Computed values

Crystal, Space group, System, Method, Remark, Result
the reaction cyclo[C(CH2CH3)CH2CH2CH2CH2CH]* → cyclo[C(CH2CH3)CH2CH2CH2CHCH]* + H* on Mo(110), -, -, rev-vdW-DF2, this method missed its lab check, activation energy (E_a) relative to the adsorbed reactant state 0.18 eV; apparent activation energy relative to the gas-phase reactant -1.42 eV
amorphous Si3N4 surface with 4.3 NH2 nm⁻² and 4.3 NH nm⁻², -, "reaction N-H* + Hf(NMe2)4 → N-Hf(NMe2)3* + HNMe2 (Hf(NMe2)4 = tetrakis(dimethylamido)hafnium) at a full inhibitor layer of pivalic acid (bound by tBuCOOH + NH2* → C5H9O2* + NH3; 3.4 per nm²), A = 1.16 nm², P = 10 Pa", transition-state theory on ωB97M-V//r2SCAN+rVV10, "not checked against measurements; from a constrained structure, not a true saddle; its edge-sharing tetrahedra may be unusually reactive; one patch of a glass that a learned potential made; the final products' energy is unknown; the slab has a lower form; with estimated vibrations", "log10 of the net rate per site in s⁻¹ at 150 °C, ignoring competing reactions -104.8; log10 of the net rate per site in s⁻¹ at 250 °C, ignoring competing reactions -86.1; log10 of the net rate per site in s⁻¹ at 350 °C, ignoring competing reactions -73.3"
bond cleavage in gaseous RuO2H2⁻ yielding Ru(O)H2⁻ and a neutral O atom, -, -, ωB97M-V//ωB97X-D3(BJ), "not checked against measurements; unsure, as CCSD(T) disagrees", ΔE of dissociation at 0 K 5.49 eV
reaction Ru(C2H5)Cp(CO)2* + O* → Ru(C2H5)Cp(CO)* + CO2* on Ru(0001) precovered with 7.5 O per nm², -, slab cell with a surface area of 1.59 nm², harmonic transition-state theory on RPBE//rev-vdW-DF2, "an adsorbed state may be short-lived; the barrier may be too low, as DFT didn't follow the whole path; may be too fast, as any rise to the separated fragments isn't counted", "log10 of the site-normalized forward rate constant in s⁻¹ at unit coverages, 200 °C -4.4; log10 of the site-normalized forward rate constant in s⁻¹ at unit coverages, 300 °C -1.3; log10 of the site-normalized forward rate constant in s⁻¹ at unit coverages, 400 °C 0.9"
pristine copper (111) substrate, -, "surface Cu atom (bonded to 9 Cu, and to C of the adsorbate; level with the adsorbate-free surface's top heavy atom; one of 3 alike) beside reacted (3-dimethylaminopropyl)dimethylindium (split into C6H15InN (on Cu) and CH3 (on Cu)), surface coverage 1.14 nm⁻²", PBEsol ΔSCF on r2SCAN+rVV10 geometries, "its lab check passed, but had no case like this; other products may be lower", Cu 2p3/2 core-level binding energy relative to E_F (calibrated against one experimental peak) 932.66 eV; XPS chemical shift of Cu 2p3/2 from the substrate component -0.15 eV
the reaction 5 [AlH(CH3)2]2(g) + TiI4(g) → TiAl2(s) + 4 Al(CH3)3(g) + 4 Al(CH3)2I(g) + 5 H2(g), -, -, CCSD(T) with measured sublimation enthalpies and rev-vdW-DF2's formation energy of the solid, -, enthalpy change of the reaction at 298 K 1.44 eV
SiO2(101) surface (α-cristobalite) bearing 4.9 OH/nm² as single silanols, -, "reaction Mg-O-H* + HfCl4 → Mg-O-HfCl3* + HCl (next cycle's ligand exchange; following O-H* + MgCp2 → O-Mg(C5H5)* + CpH and then O-Mg(C5H5)* + H2O → O-Mg(OH)* + CpH; the grafted Mg is bonded to two O and one OH of the surface), in-plane supercell area 1.63 nm²", r2SCAN+rVV10, this method missed its lab check on barriers; other bonds change too; the reference surface relaxed to a lower form, "E_a from the adsorbed state 1.91 eV; energy of the transition state above the separated reactants -0.34 eV; E_a,rev (from adsorbed products) 0.27 eV; overall activation energy, largest rise from any state to a later one, with desorption included 2.15 eV"
α-Ti, P63/mmc, "Ru migration by the vacancy mechanism, path: the lowest for long-range travel, on Ti's site, paired with a vacancy of Ti", GGA-PBEsol, a rival form or path lies close; this method missed its lab check, "migration volume (positive if pressure raises the barrier) 0.2 Å³; strain derivative of the migration barrier for biaxial strain in the (001) plane (tensile positive) 4 meV/%; lower limit over orientations of the slope of hopping barrier versus tensile strain, uniaxial loading along [100] -35 meV/%; largest (most positive) strain coefficient of the migration energy among orientations, under uniaxial tension along [100] 50 meV/%"
cubic O3SrTi, -, "Cu interstitial defect (Cu_i), optimal growth conditions for doping, Cu at 0 eV on a chemical-potential scale where the pure element is 0", r2SCAN with HSE06 band edges, a lower state may be missing; not checked against measurements, ΔE_f(q = +3) with the Fermi energy at the VBM -2.24 eV; ΔE_f(q = +2) with the Fermi energy at the VBM -1.00 eV; ΔE_f(q = +1) with the Fermi energy at the VBM 1.28 eV; formation energy (E_F = E_g/2) 2.33 eV
Si–Br bond cleavage in SiH3-Br by OH⁻ in aqueous solution, -, "direct reaction in 1 M etchant without forming an adduct, 3 extra explicit solvent waters", ωB97M-V/SMD//B3LYP-D4, "this method missed its lab check; the change with temperature is unreliable; rough, as its top isn't a saddle", "ΔG‡(80 °C, largest rise from reactants or any earlier minimum) 37.7 kJ/mol; decadic logarithm of the Eyring–Polanyi rate per bond in s⁻¹ at 80 °C with etchant at 1 mol dm⁻³ 7.3"
clean (-111)-oriented monoclinic HfO2 surface, -, "Cl atom (bonded to 2 Hf of the surface) of reacted SiCl4 (split into Cl3Si (on Hf and O) and Cl (on Hf)), surface coverage 0.76 nm⁻²", r2SCAN ΔSCF on r2SCAN+rVV10 geometries, not checked against measurements; other products may be lower, "Cl 2p3/2 core-level shift with respect to Si-bound Cl in gaseous SiCl4 -3.23 eV; Cl 2p3/2 CLS in the initial-state approximation, relative to Cl bonded to Si in isolated SiCl4 molecules -1.52 eV; Cl 2p3/2 final-state shift (screening part only) vs. Si-bonded Cl in SiCl4(g) -1.71 eV"
splitting of Al(CH3)2ClF* into Al(CH3)ClF* and CH3* on Al-terminated γ-TiAl(110), -, -, rev-vdW-DF2, this method missed its lab check, activation energy (E_a) relative to the adsorbed reactant state 0.81 eV